First-principles data

Q: What does HSE06+D3(BJ) give for P on the Se site (PSe) (site 2 of 5) in Hf<sub>5</sub>S<sub>3</sub>Se<sub>5</sub>Te<sub>2</sub> (P3m1, trigonal) (1 out of 15)?
A: The ΔE<sub>sub</sub> is 1.59 eV.

Task: estimate the vdW-DF-cx result for a (001) surface slab of PtCu<sub>2</sub> (with a thickness of about 11 Å).
Answer: DOS near E<sub>F</sub> (about ±0.2 eV) 0.472 states/eV per atom

Task: estimate the DFT (LDA) result for Ca<sub>5</sub>H<sub>5</sub>BrCl<sub>9</sub> (P1, triclinic) (dopants on mutually distant sites).
Answer: calculated maximum bandgap in the neighbourhood of the Fermi energy 5.336 eV and calculated ε(lowest unoccupied) − ε(highest occupied) 5.336 eV

Q: What does DFT-r2SCAN give for a neutral Ge vacancy (VGe) (site 3 of 3) in SnGe<sub>3</sub>SeTe<sub>3</sub> (R3m, rhombohedral) (32-atom supercell)?
A: The mean radial displacement of the defect's first coordination shell (positive outward) is 0.014 angstrom and the maximum change in position of a host atom is 0.546 angstrom.

Q: What does HISS give for the neutral Sb self-interstitial (Sb<sub>i</sub>) in Sc<sub>10</sub>Ga<sub>3</sub>Sb<sub>3</sub> (P-62m, hexagonal) (32-atom supercell)?
A: The DOS near E<sub>F</sub> (about ±0.4 eV) is 0.527 states/eV per atom.

Q: What does DFT-r2SCAN give for a neutral W vacancy in TaWMo2 (P4/mmm) (32-atom cell)?
A: The DOS near E<sub>F</sub> (about ±0.4 eV) is 0.616 states/eV per atom.

Task: estimate the DFT-r2SCAN result for a (101)-oriented surface of Rh<sub>4</sub>Ni (I4/mmm, tetragonal) (7.9 Å thin film).
Answer: ⟨d<sub>NN</sub>⟩ 2.524 angstrom, vertical distance between the film's topmost and bottommost nuclei 7.118 angstrom and separation of the closest pair of atoms 2.463 angstrom

Q: What does DFT (LDA) give for a (110)-oriented surface of Cd<sub>2</sub>OSe (I-42d, tetragonal) (5.9 Å thin film) (remark: doubtful: it includes the strain energy of another functional's geometry)?
A: The surface energy is 0.63 J/m^2.

Q: What does r²SCAN+D3(BJ) give for Hf<sub>5</sub>Te<sub>4</sub> (I4/m, tetragonal)?
A: The calculated band-gap energy is 0.00 eV.

Q: What does rVV10 give for W2MoVTe8 (Imm2)?
A: The a is 3.604 angstrom, the b lattice parameter is 28.17 angstrom and the c is 6.267 angstrom.

Q: What does HSEsol give for a (311)-oriented surface of fluorite CaF<sub>2</sub> (9.8 Å thin film)?
A: The conduction band minimum below the vacuum level is 1.15 eV.

Q: What does r²SCAN+rVV10 give for AlSnS<sub>2</sub> (R-3m, rhombohedral)?
A: The DOS near E<sub>F</sub> (about ±0.4 eV) is 0.173 states/eV per atom.

Task: estimate the DFT-r2SCAN result for Ni on the Fe site (NiFe) in TaFe<sub>4</sub>Rh (F-43m, cubic) (1 out of 16).
Answer: DOS near E<sub>F</sub> (about ±0.4 eV) 0.821 states/eV per atom, electron spin polarization in an energy window around E<sub>F</sub> -36.61 %, total spin moment per cell 35.34 μB and maximum local spin moment 2.452 μB

Task: estimate the r²SCAN+D3(BJ) result for the (001) surface of ScRu4Sn6 (I-42m) (14.6 Å film).
Answer: E<sub>vac</sub> − E<sub>F</sub> 4.74 eV

Q: What does DFT-HSE06 give for Bi on the Si site (BiSi) (site 6 of 7) in SiGe (P1, triclinic) (1 out of 14) (remark: doubtful: it includes the strain energy of another functional's geometry)?
A: The ΔE<sub>sub</sub> is 1.68 eV.

Task: estimate the mBEEF result for a (001)-oriented surface of LaRh<sub>4</sub>Sn<sub>6</sub> (I-42m, tetragonal) (14.4 Å thin film) (remark: doubtful: it includes the strain energy of another functional's geometry).
Answer: surface energy 1.05 J/m^2